Simulation summary

Task: estimate the DFT (LDA) result for Mg5CdS3Se3 in Pmm2.
Answer: formation energy -1.22 eV/atom

Q: What does DFT (PBEsol) give for KCl2 in C2/m?
A: The formation energy is -1.40 eV/atom.

Task: estimate the DFT (PBEsol) result for TaNi3 in Pm-3n.
Answer: formation energy -0.30 eV/atom

Task: estimate the DFT (LDA) result for ZrVCr4 in F-43m.
Answer: formation energy 0.04 eV/atom

Q: What does MACE-MPA-0 (machine-learned potential) give for CdHg2ZnTeS3 in Amm2?
A: The formation energy is -0.38 eV/atom.

Task: estimate the DFT (r2SCAN) result for InGa2Al3As6 in P3m1.
Answer: formation energy -0.51 eV/atom

Q: What does r2SCAN+SOC give for ZrTiZn in I4mm?
A: The formation energy is -0.17 eV/atom.

Q: What does DFT (r2SCAN) give for KNa2TlBrCl3 in Pm?
A: The formation energy is -1.84 eV/atom.

Task: estimate the DFT (LDA) result for Zr2Cu2GeSiP2 in P-4m2 (remark: doubtful: it includes the strain energy of another functional's geometry).
Answer: formation energy -0.79 eV/atom

Q: What does SOGGA give for Zr3TaV4Ge4 in I4mm?
A: The formation energy is -0.70 eV/atom.

Q: What does DFT (r2SCAN) give for BaRh2O6 in P-31m?
A: The formation energy is -1.32 eV/atom.

Task: estimate the PET-MAD-S 1.6 (machine-learned potential) result for Ag2Zn2AlInSe6 in P1.
Answer: formation energy -0.69 eV/atom

Q: What does LAK give for SrAg2P2 in I4/mmm (remark: doubtful: it includes the strain energy of another functional's geometry)?
A: The formation energy is -0.42 eV/atom.

Q: What does DFT (r2SCAN) give for TaPtGa in F-43m?
A: The formation energy is -0.70 eV/atom.

Task: estimate the DFT (LDA) result for MgZr3Ti2 in P4/mmm.
Answer: formation energy 0.02 eV/atom

Task: estimate the rVV10 result for Ag3AuTeSe in Cm.
Answer: formation energy -0.01 eV/atom

Task: estimate the r2SCAN+D3(BJ)-ATM result for CaMgSc4In6 in C2/m.
Answer: formation energy -0.44 eV/atom

Q: What does TM give for MnCu2Al Heusler alloy?
A: The formation energy is -0.14 eV/atom.

Q: What does MACE-MPA-0 (machine-learned potential) give for RuRh2Pd in P4/mmm?
A: The formation energy is 0.02 eV/atom.

Task: estimate the hybrid DFT (HSE06) result for BaB2SiSe6 in P1.
Answer: formation energy -0.75 eV/atom

Task: estimate the DFT (PBEsol) result for In6AsPS4 in C2/m.
Answer: formation energy -0.37 eV/atom

Task: estimate the r2SCAN+rVV10 result for ZrSe3 (zirconium triselenide) in P2_1/m (remark: doubtful: it includes the strain energy of another functional's geometry).
Answer: formation energy -1.24 eV/atom

Q: What does DFT (PBEsol) give for GaAlNP in R3m?
A: The formation energy is -0.41 eV/atom.

Q: What does hybrid DFT (HSE06) give for Hf3TaC4 in P4/mmm?
A: The formation energy is -1.00 eV/atom.